{"compound": "ZnSr2SbN", "space_group": "P21/m, monoclinic", "method": "r2SCAN with spin–orbit coupling", "remark": "The undoped crystal's own electrons and holes change the coefficient by 10 μV/K or more up to 10¹⁹ per cm³ at 900 K, and the second set's often at heavier doping and lower temperature too. Those values hang on the gap, and on giving electrons and holes the same relaxation time. r2SCAN usually makes a gap too narrow. HSE06 gives these bands a gap of 1.00 eV", "intrinsic Seebeck coefficient along the direction of highest electrical conductivity at 600 K [μV/K]": 475, "intrinsic Seebeck coefficient along the direction of highest electrical conductivity at 900 K [μV/K]": 344, "intrinsic S at T = 600 K along the principal axis with the second-largest σ [μV/K]": -241, "intrinsic S at T = 900 K along the principal axis with the second-largest σ [μV/K]": -166, "thermoelectric power of the undoped crystal along its least conducting principal axis at 600 K [μV/K]": 28, "thermoelectric power of the undoped crystal along its least conducting principal axis at 900 K [μV/K]": -26}